{"compound": "Ga2O3 in the amorphous phase", "system": "Ga atom (bonded to 5 O; 2.71 Å from the defect) at an O vacancy holding two H (charge +2; as one H on metal and a hydroxyl; the missing O was bonded to 3 Ga; nearest metals Ga at 1.9 Å, Ga at 2.3 Å, Ga at 2.5 Å, Ga at 2.7 Å and Ga at 2.9 Å)", "method": "LAK on r2SCAN geometries", "remark": "such values missed their lab check; a learned potential made the glass", "⁷¹Ga C_Q [MHz]": 20.9}